formula	symmetry	case	functional	remark	result
polar orthorhombic (Pca21) ZrO2 with Al on 12.5% of the cation sites and compensating vacancies on 3.12% of the O sites, with the dopants filling adjacent cation planes in turn, normal to the polar phase's b axis	-	stress-free, Zr28Al4O62 cell	DFT-PBEsol	not checked against measurements; the polar phase is strongly distorted	Hill bulk modulus 189 GPa; Hill shear modulus 74 GPa
H/Si(100)-(2×1) at one H per dimer atom	-	TiBr4 adsorbed, 1.18 nm² supercell	r2SCAN+rVV10	-	change in the cell's dipole moment on adsorption (positive if its positive end points outward) -0.02 e Å; zero-point correction to the adsorption energy 0.01 eV; harmonic entropy of adsorption (250 °C, 1 bar) -168 J/(mol K)
the aqueous cleavage of the Si-O bond of Si(OH)F2-OSiH3 (a cluster model of SiO2) by F⁻	-	3 further explicit waters, etchant at 1 mol/L, associative path	ωB97M-V/SMD//B3LYP-D4	this method missed its lab check	electronic energy of the reactant complex relative to the separated reactants -56.4 kJ/mol; electronic energy of the first intermediate relative to the separated reactants (adduct) -89.5 kJ/mol; electronic energy of the second transition state relative to the separated reactants (Si-O forms) -61.4 kJ/mol; electronic energy of the second intermediate relative to the separated reactants (adduct) -72.5 kJ/mol; electronic energy of the third transition state relative to the separated reactants (2 H transfers) -29.0 kJ/mol; electronic energy of the third intermediate relative to the separated reactants (adduct) -52.9 kJ/mol
a-Al₂O₃ with OH coverage of 7.2 nm⁻²	-	surface O atom (bonded to H and 2 Al, and to Hf of the adsorbate; donating an H bond to O; 1.3 Å below the adsorbate-free surface's top heavy atom) beside intact adsorbed HfI4, at a coverage of 0.90/nm²	r2SCAN on r2SCAN+rVV10 geometries	one small patch, and a learned potential made the glass; the surface is metastable, as it has a lower form; a bond of the surface opens	Bader charge of O (ground state) -1.55 e; Bader charge of O (with the core hole, counting its charge) -0.97 e
abstraction reaction TaI₅ + SiCl₃ → TaI₄ + SiCl₃I in the gas phase	-	-	collision theory for hard spheres 5 Å across	not checked against measurements; no saddle was found, and the real rate may be far lower	log10 of an upper bound on the rate constant in cm³ molecule⁻¹ s⁻¹ (100 °C, high-pressure limit) -9.7; log10 of an upper bound on the rate constant in cm³ molecule⁻¹ s⁻¹ (200 °C, high-pressure limit) -9.6; log10 of an upper bound on the rate constant in cm³ molecule⁻¹ s⁻¹ (300 °C, high-pressure limit) -9.6; log10 of an upper bound on the rate constant in cm³ molecule⁻¹ s⁻¹ (400 °C, high-pressure limit) -9.6
hydrogen-terminated (100) surface of Si₀.₅Ge₀.₅ in the 2×1 reconstruction, each dimer atom singly capped, following adsorption of 13.1 oxygen atoms per square nanometer	-	reaction 1/2 O2(g) → O(surface), 1.23 nm² surface cell	RPBE//r2SCAN+rVV10	r2SCAN+rVV10 missed its lab check on metals; a rebuilt layer, which a real surface needn't reach; one random arrangement of the alloy	mean reaction energy (from zero up to this coverage) -3.29 eV; mean reaction energy (from 6.5 per nm² up to this coverage) -3.42 eV
BHCl₂ on Mo(321)	-	-	detailed balance with unit sticking on rev-vdW-DF2	this method missed its lab check on binding energies; some starts fell apart, so it may be short-lived	log10 of the desorption rate constant in s⁻¹ (200 °C) -9.1; log10 of the desorption rate constant in s⁻¹ (300 °C) -4.6; log10 of the desorption rate constant in s⁻¹ (400 °C) -1.4
wurtzite GaN	P63mc	vacancy of Ga, charge 0, spin 3/2, about C3v symmetry, nucleus: N with 3 Ga at 1.92 Å, with the most spin, mean of 4 alike	PBEsol on HSE06 geometries	-	isotropic ¹⁴N hyperfine coupling a 8.59 MHz; axial ¹⁴N hyperfine coupling b (A∥ = a + 2b) 8.66 MHz; quadrupole coupling eQVzz/h of ¹⁴N 2.02 MHz; net spin on the atom (in its Voronoi cell) 0.583 electrons
gas-phase reaction MnCp(CO)2(thf) → MnCp(CO)(thf) + CO	-	thf: tetrahydrofuran	r2SCAN-D4//PBE0-D3(BJ)	this method missed its lab check; a ground state's spin is unsure	bond dissociation enthalpy at 298 K 224.8 kJ/mol
0.25 ML O(hcp)/Ru(0001)-(2×2)	-	surface Ru atom (bonded to 9 Ru, and to N of the adsorbate; 1.2 Å below the adsorbate-free surface's top heavy atom) beside reacted N2O (split into N2 (on Ru) and O (on Ru)), at a coverage of 0.99/nm²	PBEsol ΔSCF on r2SCAN+rVV10 geometries	other products may be lower	core-level Ru 3d5/2 binding energy (from the Fermi level, calibrated to one measured line) 279.84 eV; core-level Ru 3d5/2 binding-energy shift (relative to the substrate's own line) -0.15 eV
near-surface diffusion of atomic C into the Pd(111) slab	-	carbon coverage 1.7 nm⁻², from the most favorable site on the surface to the most favorable one at most 2.15 Å beneath it	RPBE + harmonic transition-state theory on rescaled rev-vdW-DF2 geometries and vibrations	-	log10 of the rate constant in s⁻¹ (200 °C) 10.9; log10 of the rate constant in s⁻¹ (300 °C) 11.2; log10 of the rate constant in s⁻¹ (400 °C) 11.5
Si₃N₄	-	N PKA, beta-Si₃N₄, struck atom on a threefold rotation axis, 3 bonds to Si, box of 182 atoms at 0 K, initial kinetic energy 17.2 eV directed at approx. 3° to [0001], 87° from the vector to a bonded atom, N atom 2.9 Å ahead and 0.1 Å off the recoil line, single simulation	PBEsol on r2SCAN geometries	not checked against measurements	potential energy over the perfect crystal's (at the trajectory's highest frame) 13.72 eV
gaseous Ir(OMe)	-	name: methoxoiridium	r2SCAN-D4//ωB97X-D3(BJ)	not checked against measurements; a ground state's spin is unsure	adiabatic electron affinity 1.27 eV
gaseous PMe2(iPr)	-	name: isopropyldimethylphosphine	ωB97M-V//ωB97X-D3(BJ)	-	change in the cation's energy on relaxing from the neutral's geometry -0.70 eV
first transition state in the aqueous cleavage of the Al-N bond of Al(OH)2(H2O)-NHAl(OH)2(H2O) (a cluster model of AlN) by HF2⁻ with NH4⁺	-	3 further explicit waters, etchant at 1 mol/L, its parts already together, a path on which the metal first binds the new group; at this point: Al-F forms and H transfer	B3LYP-D4/C-PCM	-	Al-N distance (bond to the leaving group) 1.887 Å; magnitude of the imaginary frequency 129 cm-1; Al-F distance (forming bond) 2.732 Å; angle between the forming bond and the bond to the leaving group 85 degrees
gas-phase dissociative ionization e⁻ + AlH(NMe2)2 → AlH(NMe2)⁺ + NMe2 + 2 e⁻	-	-	r2SCAN-D4//ωB97X-D3(BJ)	not checked against measurements	thermochemical threshold energy at 0 K 10.41 eV